DFT results

Calculations on PtGe3O8 (P-421m) with GGA-PBEsol yield a calculated minimum direct energy gap of 1.44 eV.
With HSE06, we obtain for chalcopyrite CuBSe2 a volume of 17 Å³/atom.
Calculations on Sr4GeTe2 (Pbam) with HSE06 yield a calculated bandgap energy of 1.1 eV.
Calculations on the (001) surface of BaIn2Al2 (I4/mmm) with r2SCAN+rVV10 yield a work function Φ of 2.8 eV.
Calculations on LaUS2 (P4/nmm) with r²SCAN yield a D_calc of 7.68 g/cm³, a cohesive energy (E_coh) of 5.89 eV atom⁻¹ and a DOS at EF of 0.60 per eV per atom.
Calculations on the (001) facet of Pt3Te (I4/mmm) with r2SCAN+D4 yield a surface formation energy of 0.3 J/m^2.
Calculations on the (11-21) facet of Co5Ge (P-62m) with r²SCAN yield a surface formation energy of 2.0 J/m^2.
Calculations on BiFeO4 (I4_1md) with r2SCAN+U+rVV10 yield a volume of 12 Å³/atom.
Calculations on the (121) facet of beta′-TiCu4 (slab: large) with learned potential, on a structure that it relaxed and DFT didn't yield a MLIP adsorption energy of Cl (MLIP-relaxed structure, no DFT relaxation) of -1.90 eV, a ML-potential ΔE_ads(OH) on the ML-relaxed, not DFT-relaxed, structure of -1.29 eV and a Cl adsorption energy minus OH adsorption energy from a machine-learned potential (geometry optimised with that potential, not DFT) of -0.61 eV.
With r²SCAN, we obtain for TiW2Ga2B4 (Immm) a formation energy of -0.5 eV atom⁻¹.
With r²SCAN, we obtain for Nb3Bi (P4/nmm) a D_calc of 9.38 g/cm³, an energy relative to competing phases of 26 meV atom⁻¹, a cohesive energy (E_coh) of 5.42 eV atom⁻¹ and a DOS at EF of 0.71 per eV per atom.
With r2SCAN+rVV10, we obtain for La4CoNi3Al4 (Pmc2_1) a total magnetic moment per atom of 0.0 μ_B/atom.
With r²SCAN, we obtain for Li5AuO4 (I-4) a volume of 10 Å³/atom.
Calculations on hexagonal BaAl2O4 (P63) with r²SCAN yield a D_calc of 4.07 g/cm³, an energy relative to competing phases of -24 meV atom⁻¹ and a cohesive energy (E_coh) of 6.26 eV atom⁻¹.
Calculations on Ni9ZnGa8 (P-31m) with r²SCAN yield a D_calc of 8.93 g/cm³, an energy relative to competing phases of 31 meV atom⁻¹, a cohesive energy (E_coh) of 4.03 eV atom⁻¹ and a DOS at EF of 0.40 per eV per atom.
With r²SCAN, we obtain for C15b Laves phase MgCu4Sn (face: (1 0 0)) a weighted surface energy of the Wulff shape of 1.40 J/m^2, a flatness of the Wulff construction of 1, a particle elongation (Gibbs–Wulff construction) of 1, a sphericity of the equilibrium crystal shape of 0.99, an energy of formation of a 5 nm nanocrystal of 0.033 eV atom⁻¹ and a contribution of {100} to the surface area of the equilibrium crystal shape (ECS) of 12 %.
With r²SCAN, we obtain for CaLaMgPN4 (I-4) a formation energy of -1.2 eV atom⁻¹.
With r²SCAN, we obtain for the (010) facet of Ba4ZnO5 (Imm2) a surface formation energy of 0.4 J/m^2.
With HSE06, we obtain for CaInI3 (Pnma) a total magnetic moment per atom of 0.0 μ_B/atom.
With HSE06, we obtain for ZnBe8(SeO5)(SeO4)8 (P1) a volume of 14 Å³/atom.
With r²SCAN, we obtain for K2YTe3 (P2/m) a calculated bandgap energy of 0.3 eV.
With r²SCAN, we obtain for PbCd2S3 (P-3m1) an elastic shear modulus of 31 GPa and an E of 82 GPa.
With r²SCAN, we obtain for the (331) facet of TiW3 (Fm-3m) a surface formation energy of 3.2 J/m^2.
With HSE06, we obtain for RbAu(OH)4 (C2/m) a calculated minimum direct energy gap of 4.13 eV.
With GGA-PBEsol, we obtain for the (21-30) surface of Lu3Y3MoAs2 (P-62m) a surface formation energy of 1.1 J/m^2.
Calculations on Cd2GaTaN4 (I-4) with r²SCAN yield a formation energy of -0.5 eV atom⁻¹.
With r2SCAN+rVV10, we obtain for LuTe3 (P-1) a volume of 33 Å³/atom.
With r²SCAN, we obtain for ThCr2Si2-type NdCo2Si2 a formation energy of -0.7 eV atom⁻¹.
Calculations on PbGaF7 (P2_1) with DD-r2SCANH with spin-orbit coupling yield a DD-r²SCANH direct–fundamental gap difference Eg,dir − Eg of 0.04 eV.
With r²SCAN, we obtain for YPaO4 (C2/m) a bulk elastic modulus of 204 GPa.
With r²SCAN, we obtain for LaTaNi2Si2 (P-6m2) a calculated bandgap energy of 0.0 eV.
Calculations on ordered LiBaMgAlGe0.5Si0.5N4 (C2) with r²SCAN yield a volume of 13 Å³/atom.